Calculated properties

ZrO2, Zn migration by the interstitial mechanism, monoclinic, charge 0 by RPA+ on r²SCAN's orbitals (remark: r2SCAN's gap at that k-point is only 0.29 eV in one structure, and the RPA is unsure at small gaps; this method missed its lab check) → activation energy for migration at least along [0 1 0] 2.73 eV
HfZrO4 (Pc), Sc on Hf's site next to Y on Zr's site, an ordered alloy by PBE0 → transition level (2-/0) above E_v 1.44 eV